Computed values

Compound	Case	Theory	Remark	Result
one N$_{2}$ molecule on unsupported graphene with a divacancy whose 4 dangling-bond sites are occupied by N in place of C	-	HSE06-D3(BJ) on r2SCAN+rVV10 geometries	r2SCAN+rVV10 missed its lab check on the few such cases measured	adsorption energy (in its physisorption well, negative if bound) -0.161 eV
clean (110) surface of GaSb	reaction GaCl(g) → GaCl* (adsorption of a growth species), 1.58 nm² slab cell	rev-vdW-DF2//r2SCAN+rVV10	not checked against measurements	adsorption energy (negative if bound) -1.11 eV
one Ar atom on free-standing graphene with a two-atom vacancy	-	rev-vdW-DF2 on r2SCAN+rVV10 geometries	r2SCAN+rVV10 missed its lab check on the few such cases measured	adsorption energy (in its physisorption well, negative if bound) -0.098 eV
atomic sulfur on Mo(111)	1.9 S/nm², most stable site	r2SCAN+rVV10 on rescaled rev-vdW-DF2 geometries	the same calculation in rev-vdW-DF2 missed its lab check on pure metals	adsorption energy (S taken from gaseous H2S minus H2, negative if exothermic) -2.88 eV
GaAs (111)B (clean, 2x2 reconstruction)	reaction Sb2(g) → Sb2* (adsorption of a growth species), 1.66 nm² slab cell	rev-vdW-DF2//r2SCAN+rVV10	not checked against measurements; a bond of the slab itself opens	adsorption energy (negative if bound) -1.38 eV
adatom of carbon on the NiAl(100) surface terminated by aluminum atoms	1.5 C/nm², most stable site	rev-vdW-DF2	this method missed its lab check on pure metals; the clean slab may be magnetic	adsorption energy (C taken from gaseous CH4 minus 2 H2, negative if exothermic) 1.11 eV
adatom of sulfur on the PtSi(011) surface terminated by silicon atoms	lattice setting b < a < c, 1.3 × 10¹⁴ S atoms/cm², preferred site	RPBE on rescaled rev-vdW-DF2 geometries	the same calculation in rev-vdW-DF2 missed its lab check on pure metals	adsorption energy (S taken from gaseous H2S minus H2, negative if exothermic) -0.61 eV
clean c(4×4)β surface of AlAs(001)	reaction As4(g) → As4* (adsorption of a growth species), periodic cell with a 1.28 nm² cross section	RPBE//r2SCAN+rVV10	not checked against measurements	adsorption energy (negative if bound) 0.25 eV